Calculations on the Al5P3AsSb (11-20) surface in No. 160 (6.0 Å thick) with HSE06 yield an ionization potential of 5.53 eV. Calculations on the BaZnTiSe4 (100) surface in No. 125 (4.1 Å thick) with r²SCAN+D3(BJ) yield an ionization potential of 5.77 eV. Calculations on a freestanding sheet of In2TeSe in No. 164 (number of layers: 1) with rMS-RPBEl (remark: doubtful) yield an ionization potential of 5.30 eV. Calculations on the NaLi2AgI4 (100) surface in No. 121 (13.2 Å thick) with LDA yield an ionization potential of 5.85 eV. Calculations on a freestanding sheet of Sn2Se3S with PBEsol yield an ionization potential of 6.08 eV. With WC, we obtain for the Sr3SSe2 (010) surface in No. 71 (6.1 Å thick) an ionization potential of 4.24 eV. Calculations on the CsBr3 (11-20) surface in No. 166 (9.6 Å thick) with r2SCAN yield an ionization potential of 6.41 eV. Calculations on the Ba2CoN2 (001) surface in No. 139 (12.7 Å thick) with HSE06 yield an ionization potential of 1.79 eV.